Computed values

r2SCAN gives Si at the coincidence interface of Rh(111) with TiN(001) (one solute atom per 1.00 nm², matched at 16:11 surface cells, rotated by 4.3°, TiN strained by 2.4% and -0.8%) (remark: not checked against measurements; an idealized interface, with no sites tried inside the TiN; the host has moments that may be an artifact) an E_seg,FS (solute, bulk Rh substitutional site to TiN fracture surface, negative if bound) of 2.23 eV.